| compound | symmetry | case | theory | remark | result |
|---|---|---|---|---|---|
| gas-phase dissociation PO(OH)2⁻ → P(OH)2⁻ (as loosely held pieces) + O | - | - | ωB97M-V//ωB97X-D3(BJ) | not checked against measurements; a ground state's spin is unsure | D(0 K) 7.28 eV |
| GaN (P63mc) at a doping level of 2.7×10²¹ cm⁻³ (6.25% substitution of N by Te) | - | non-SOC calculation, ordered array of neutral impurities, host at its undoped r2SCAN lattice constants | r²SCAN | not checked against measurements; its carriers are neither clearly free nor bound; the valence band edge is ill-defined | calculated average in-gap impurity band energy relative to the VBM 0.58 eV; calculated in-gap impurity band minimum (energy above the VBM) -0.20 eV; calculated high-energy edge of the impurity band in the forbidden gap, measured from the top of the valence band 1.13 eV; occupied fraction of the impurity-derived gap states 100 %; weight of the in-gap impurity states on the Te site 39 %; contribution of the atoms neighboring Te to the in-gap impurity band 16 % |
| gaseous CuEt⁻ | - | doublet, anion of: ethylcopper | ωB97X-D3(BJ) | - | zero-point energy EZP 1.708 eV; lowest harmonic vibrational wavenumber 186 cm-1; highest normal-mode frequency (harmonic) 3078 cm-1 |
| pristine p(2×2)-reconstructed Ge(100) with buckled dimers | - | Cl atom (bonded to Mo) of intact adsorbed MoO2Cl2, at a coverage of 0.78/nm² | HSE06 ΔSCF on r2SCAN+rVV10 geometries | its lab check passed, but had no case like this; less sure, as electrons probably drifted into a level that the hole pulls down | Cl 2p3/2 XPS binding energy referred to the vacuum level of the surface before adsorption and calibrated to a single measured peak 203.24 eV |
| La,Si-codoped polar orthorhombic (Pca2_1) Hf0.5Zr0.5O2 with La on 12.5% and Si on 6.25% of the cation sites and compensating vacancies on 3.12% of the O sites | - | fully relaxed, single Hf13Zr13La4Si2O62 SQS | r2SCAN+rVV10 | not checked against measurements | Hill-averaged bulk modulus 169 GPa; Hill-averaged shear modulus 66 GPa |
| amorphous oxide with a metal composition of In:Ga:Zn = 5:1:6 | - | In atom (bonded to 5 O; 2.73 Å from the defect) at interstitial H (charge -1; as H on metal; nearest metals Zn at 1.6 Å, Zn at 1.7 Å, In at 2.7 Å, In at 3.4 Å and Ga at 3.6 Å) | HSE06 on r2SCAN geometries | such values missed their lab check, which had only other elements; a learned potential made the glass; usually not the lowest form at this charge; includes a lasting rearrangement of the glass | nuclear quadrupole interaction constant C_Q(¹¹⁵In) 143 MHz |
| Li | Fm-3m | - | LAK | not checked against measurements | ρλ at constant λ 9.64 ×10⁻¹⁶ Ω m² |
| reaction tmeda* + O* → CH3N(CH3)CH2CHN(CH3)CH3* + OH* on Ni(111) | - | tmeda: tetramethylethylenediamine | harmonic transition-state theory on r2SCAN+rVV10//rev-vdW-DF2 | the same calculation in rev-vdW-DF2 missed its lab check on barriers | 200 °C forward rate constant per site at unit coverages, log10(k/s⁻¹) 1.3; 300 °C forward rate constant per site at unit coverages, log10(k/s⁻¹) 3.3; 400 °C forward rate constant per site at unit coverages, log10(k/s⁻¹) 4.7; log10 of the reverse rate coefficient in s⁻¹ per surface site at 300 °C, for unit coverages of the reacting species 1.1 |
| bare Mo(110) | - | C atom (bonded to H, N and 2 C; one of 2 alike) of intact adsorbed SiH3(NiPr2), coverage 0.89 per nm² | r2SCAN+rVV10 | at best metastable, as a reacted form is lower | bond length d(C-H) 1.10 Å; bond length d(C-N) 1.51 Å; minimum bond distance r_min(C–C) 1.52 Å; longest C-C bond distance 1.53 Å; Δz above the uppermost heavy atom of the adsorbate-free surface 3.1 Å |
| freestanding (100)-oriented nonpolar Pbcn Hf0.5Zr0.5O2 thin film with a thickness of 5 cation layers | - | bare slab with cations ordered in alternating Hf and Zr planes, Miller indices for a 4.9 × 5.7 × 5.2 Å cell | r2SCAN+rVV10 | not checked against measurements | separation of cation layers 1 and 2 (layer 1 outermost, mean of the two faces) 2.452 Å; separation of cation layers 2 and 3 (layer 1 outermost, mean of the two faces) 2.481 Å |
| amorphous InGaZnO4 | - | O atom (neighbours Zn at 1.86 Å (which has 3 O), In at 2.04 Å (5 O), In at 2.10 Å (5 O); 3.3 Å from the defect) at an O vacancy (charge +2; the missing O was bonded to 2 In and 1 Ga; nearest metals In at 2.3 Å, Ga at 2.9 Å, In at 3.0 Å, Ga at 3.7 Å and Ga at 3.8 Å), convolved with a 1 eV broadening function, energies calibrated on the observed peak of ZnO | r2SCAN with half a core hole | such values missed their lab check; a learned potential made the glass | X-ray absorption onset E_onset at the O K edge (0.25 Mb criterion) 531.07 eV; O K-edge absorption centroid position in the 528–548 eV window 538.42 eV; O K-edge XAS peak position (1st of 4 peaks) 532.5 eV; absorption peak position E_peak at the O K edge (peak 2 of 4) 535.3 eV; O K-edge photoabsorption peak location (no. 3 of 4) 539.0 eV; O K-edge NEXAFS peak position (4th of 4) 543.8 eV |
| Mo_6 cluster adsorbed on the α-cristobalite SiO2(101) surface at a coverage of 4.9 single silanols/nm² | - | most stable cluster geometry obtained, surface reaction not included | HSE06+D3(BJ)//r2SCAN+rVV10 | the same calculation in r2SCAN+rVV10 missed its lab check; may include a change of the surface itself; rests on an intact structure that is metastable against reacting with the surface; the program warned about an electronic state | average adatom–adatom binding energy per atom of the cluster, isolated-adatom reference (positive = attractive) 2.31 eV |
| Y,Ta-codoped polar orthorhombic ZrO2 (Pca2₁) with 6.25% Y and 6.25% Ta on the cation sites | - | on a (001) polar-phase template at +2% epitaxial strain, in its own energetically favored orientation, one Zr28Y2Ta2O64 quasirandom configuration | HSE06 on r2SCAN+rVV10 geometries | not checked against measurements | offset of the highest occupied level from that of the polar Pca2_1 film, aligned at the anions -0.02 eV; CBO with respect to the polar Pca21 film, aligned at the anions -0.01 eV |
| In in place of Al at the 180° domain wall on (11-20) in wurtzite AlN | - | the armchair inversion boundary, charge 0, one defect per 107 Å² of wall, wall moving held flat | r2SCAN+rVV10 | not checked against measurements | energy barrier for the domain wall to step through the defect in the easier direction 2.002 eV; energy barrier for the domain wall to step through the defect in the harder direction 2.003 eV; highest overall energy barrier for domain-wall motion past the defect in the easier direction 2.259 eV; highest overall energy barrier for domain-wall motion past the defect in the harder direction 2.259 eV; activation energy for motion of an equal area of pristine domain wall 2.042 eV |
| Nb | Im-3m | impurity-diffusion jump of one tungsten atom into a neighboring niobium vacancy, d = 2.86 Å, Δ(x, y, z) = (0.5, 0.5, 0.5) in fractional coordinates | RPBE + a wind-force scattering model | the same calculation in r2SCAN missed its lab check; its sign is often wrong in transition metals | electron-wind parameter K = ρZ_wind for I ∥ jump vector, counted negative when the wind drives the atom along the electron flow 109 μΩ·cm |
| NiSi(101)-Ni (MnP prototype), flat clean surface | - | terminated with the top layer 0.21 Å above the next ((Si)) layer, (1×1) surface cell | PBEsol + Boltzmann transport | the same calculation in r2SCAN missed its lab check on pure metals | diffusivity of surface scattering, 1 - p (0 if perfectly specular) 0.478; surface-scattering contribution to the resistivity–thickness product per surface, thick-film limit, averaged over current directions 12.72 μΩ cm nm; surface-scattering contribution to the resistivity–thickness product per surface, thick-film limit, current along [010] 10.88 μΩ cm nm; surface-scattering contribution to the resistivity–thickness product per surface, thick-film limit, current along [10-1] 14.56 μΩ cm nm; fraction of drift momentum lost in electron scattering, 1 - p, before relaxation (0 if specular) 0.518; Δρ·d per surface, thick-film limit, p = 0 26.63 μΩ cm nm |
| gas-phase NCO⁺ formation via e⁻ + Hf(NCO)3 → Hf(NCO)2 + NCO⁺ + 2e⁻ | - | - | B2GP-PLYP-D3(BJ)//ωB97X-D3(BJ) | not checked against measurements | thermochemical threshold Eth(0 K) 17.16 eV |
| fluorinated α-Al2O3(0001) with 15.3 F/nm² | - | ligand transfer F* + HCl → Cl* + HF, which hands Cl to a top Al atom (originally bonded to 3 O and 3 F), 1.37 nm² surface cell | r2SCAN+rVV10 | - | new Cl–Al bond length in the product 2.19 Å |
| hydroxylated monoclinic HfO2(-111) with 2.3 terminal and 2.3 bridging OH per nm², after adsorption of 0.8 HF per nm² | - | 1.31 nm² surface cell | r2SCAN+rVV10 | from a provisional projection | ⟨ICOHP⟩ of H–O bonds, added H bound to 1 O -8.40 eV; mean ICOBI per H–O bond, added H with 1 O neighbours 0.64 |
| Ru(0001) with one hcp-bound O atom per four top-layer Ru atoms (2×2 periodicity) | - | surface Ru atom (bonded to H and 9 Ru; 1.2 Å below the adsorbate-free surface's top heavy atom; one of 2 alike) beside intact adsorbed ZrCp(NMe2)3, at a coverage of 0.99/nm² | RPBE ΔSCF on r2SCAN+rVV10 geometries | its lab check passed, but had no case like this | Ru 3d5/2 core-level binding energy (CLBE, Fermi-level reference, aligned to one measured peak) 279.58 eV; ΔBE(Ru 3d5/2) vs. the substrate peak -0.42 eV |
| amorphous oxide with a metal composition of In:Ga:Zn = 1:3:6 | - | Zn atom (bonded to 4 O; 3.85 Å from the defect) at interstitial H (charge -1; as H on metal; nearest metals Zn at 1.6 Å, Zn at 1.7 Å, Ga at 2.3 Å, Zn at 2.9 Å and Zn at 3.0 Å) | LAK on r2SCAN geometries | such values missed their lab check; a learned potential made the glass; usually not the lowest form at this charge | ⁶⁷Zn NQCC (C_Q) 32.4 MHz |
| polar orthorhombic (Pca21) ZrO2 with Ce on 6.25% of the cation sites | - | (001) film at -2% biaxial strain, one quasi-random Zr30Ce2O64 cell, uniform polarization reversal with oxygen crossing the cation planes, through Pbcm | r²SCAN | the same calculation in r2SCAN+rVV10 missed its lab check; real films switch at far lower fields | ideal coercive field from the steepest point of the switching energy profile, forward 16.1 MV/cm; intrinsic coercive field from the maximum slope of the switching path, backward 16.0 MV/cm |
| isolated neutral B–S atom pair | - | lowest state identified, spin-unrestricted SCF | scalar-relativistic r2SCAN | - | ⟨S^2⟩ at 1.3 Å separation 0.76; ⟨S^2⟩ at 1.4 Å separation 0.77 |
| La-doped polar orthorhombic HfO2 (Pca2₁) with La on 6.25% of cation sites and charge-compensating vacancies on 1.56% of O sites | - | (001) film, -3% biaxial strain, Hf30La2O63 SQS cell, single domain, axis 1 = long axis, axis 3 ∥ P (fluorite reference) | LDA | not checked against measurements | C44 92 GPa; C55 99 GPa; C66 142 GPa |
| substitutional F on the O site in amorphous In-Zn-O (In:Zn = 1:1) | - | at the oxygen site bound to zinc at 1.86 and 1.88 Å and to indium at 2.07 Å before defect formation | HISS | a learned potential made the glass; not checked against measurements; one site in one model | incorporation energy of ½F2 into the O vacancy (initial charge 0, final charge +1, Fermi energy at the CBM, negative if exothermic) -4.07 eV; incorporation energy of ½F2 into the O vacancy (initial charge +2, final charge +1, Fermi energy at the CBM, negative if exothermic) -5.79 eV |
| polar orthorhombic (Pca21) ZrO2 with Gd on 6.25% of the cation sites and compensating vacancies on 1.56% of the O sites | - | (111) film at +2% biaxial strain, one quasi-random Zr30Gd2O63 cell, uniform polarization reversal through the tetragonal structure | r²SCAN | the same calculation in r2SCAN+rVV10 missed its lab check; the tetragonal structure is distorted; real films switch at far lower fields | ideal coercive field from the steepest point of the switching energy profile, forward 8.6 MV/cm; intrinsic coercive field from the maximum slope of the switching path, backward 7.3 MV/cm |
| NiAl | Pm-3m | uniaxial strain εzz, z ⊥ (100), εxx = εyy = εxy = 0 | PBEsol | - | Cauchy stress at 1.2% tensile strain 2.61 GPa; Cauchy stress at 3% tensile strain 6.05 GPa; Cauchy stress at 6% tensile strain 10.8 GPa; Cauchy stress at 9% tensile strain 14.7 GPa; Cauchy stress at 12% tensile strain 17.9 GPa; Cauchy stress at 15% tensile strain 20.6 GPa |
| thermal ALD of Ir on Ir(111) from Ir(EtCp)(CO)2, then (CH3)2NNH2 | - | doses: 10 Pa for 2 s then 100 Pa for 10 s, with 5 s purges | a mean-field microkinetic model on r2SCAN+rVV10//rev-vdW-DF2 (worse than guessing on published processes) | this model missed its lab check; the precursor already loosens a ligand as it lands; the model has no sink for the precursor's carbon, so any that stays limits growth; no growth of Ir, with solid C favoured; that may be false, as this functional puts deposition too far uphill | net growth per cycle of iridium at a deposition temperature of 200 °C 0.00 atoms/nm² |
| lanthanum-doped AlN, hexagonal BN-like polymorph with planarity enforced, 8.33% cation-site doping | - | pinned to the wurtzite polymorph's (0001) surface mesh, biaxial in-plane strain of +3%, cation disorder from a single Al44La4N48 SQS | HSE06 on r2SCAN+rVV10 geometries | not checked against measurements | anion-aligned VBM shift from the wurtzite film 0.83 eV; conduction-band edge referenced to that of the wurtzite film, with anion-site alignment 0.27 eV |
| reaction NiCl2(OH2)(g) + e⁻ → NiCl(OH2)⁺(g) + Cl(g) + 2e⁻ | - | - | PBE0-D3(BJ)//ωB97X-D3(BJ) | not checked against measurements | thermochemical threshold Eth(0 K) 11.35 eV |
| an O vacancy near the interface of amorphous SiO2 on amorphous InGaZnO4 (model 2) | - | 1.2 Å into the amorphous InGaZnO4 from interface 1, total charge 0, reaction: the O vacancy + H2 → 2 H on its cations | HISS + transition-state theory with a kT/h prefactor | one path at one site in one model; an end point may not be fully relaxed; the products have a lower arrangement; not checked against measurements | log10 k_−1 (k_−1 in s⁻¹, reverse step, ZPE-corrected) at 125 °C -1.7; log10 k_−1 (k_−1 in s⁻¹, reverse step, ZPE-corrected) at 400 °C 4.5 |
| gaseous Ru(CO)4 | - | name: tetracarbonylruthenium | ωB97X-D3(BJ) | - | zero-point energy EZP 0.898 eV |